InAl₅Sb₆ [P3m1] (in the unit cell of InGa₅Sb₆) was studied in PET-OMAD-S (machine-learned potential), where its lowest zone-center optical phonon frequency (negative if imaginary) equals 27.19 cm^-1.
In₂Al₃N₃P₂ [R3m] was studied in PBEsol, where its average volume per atom equals 15.8 Å3/atom.
In the lab, Sb2SeTe2 (tetradymite type, R-3m) at ambient pressure shows a = 4.188, c = 29.937 Å. tetradymite-type Sb₂SeTe₂ (pressure: 4 GPa) was studied in r2SCAN+D3(BJ), where its a equals 4.113 Å, its cell length c equals 28.85 Å, its mass density equals 6.809 g/cm3, its average nearest-neighbor distance ⟨dNN⟩ equals 2.941 Å, its minimum first-shell distance around Sb equals 2.939 Å and its maximum first-shell Sb–neighbour separation r_max equals 2.948 Å.
Co₈SnGe [C2/m] was studied in BEEF-vdW, where its density of states within about 0.2 eV of the Fermi energy equals 0.966 states/eV per atom, its spin polarisation near the Fermi level equals -54.58 % and its maximum local spin moment equals 1.479 Bohr magnetons.
Within PBEsol, TiCu₂Ge [P4/mmm] is found to have a room-temperature resistivity of 21.9 μΩ cm.
Within PET-MAD-S 1.6 (machine-learned potential), In₃AsSeS [C2] is found to have a highest Gamma-point phonon wavenumber of the calculated cell of 179.6 cm^-1.
RbNaSe [P4/nmm] was studied in r2SCAN+D4, where its CBM effective mass equals 0.26 m_e.
When CuGaS2 (chalcopyrite, I-42d) is measured, the band gap is 2.43 eV (direct). Within HSE06, CuGaS₂ [Cc] is found to have a theoretical electronic band gap of 2.18 eV.
ScGaN₂ [Cmmm] was studied in evGW0@r2SCAN, where its theoretical electronic band gap equals 1.98 eV.
SrAgCuZn [R3m] was studied in PET-OMAD-S (machine-learned potential), where its lowest zone-center optical phonon frequency (negative if imaginary) equals 73.04 cm^-1.
half-Heusler TiIrAs [F-43m] was studied in PBEsol (remark: doubtful), where its εs equals 26.0.
Cd₄Zn₃S₆Se [R3m] (pressure: 4 GPa) was studied in HSE06 (remark: without LO-TO splitting), where its highest Γ-point phonon frequency equals 356 cm^-1.